Simulation summary

crystal	symmetry	case	functional	mean electron mass [m_e]	experimental value
zincblende ZnS	F-43m	ε = +2% along [110], all other strain components zero	PBE+D3	0.17	unstrained ZnS (zincblende, F-43m): electron mass 0.34 m_e (average mass at zone centre)